[r2SCAN on HSE06 geometries] GaN, Ti at an interstitial site, charge state +2, S = 1, approximately C_3v symmetry: net spin on all the Ga atoms = 0.20 electrons, net spin on all the N atoms = 0.40 electrons, net spin on all the Ti atoms = 1.40 electrons
[r2SCAN on HSE06 geometries] InGaZnO₄ [P2/m], pair made of a vacant In site and H at an interstitial site, -1 charge state, spin state 1/2, on the indium site having 6 bonds to oxygen averaging 2.19 Å, symmetry close to Cs, gallium and zinc arranged in rows: net spin on all the Ga atoms = 0.00 electrons, net spin on all the H atoms = 0.00 electrons, net spin on all the In atoms = -0.01 electrons, net spin on all the O atoms = 0.99 electrons, net spin on all the Zn atoms = 0.03 electrons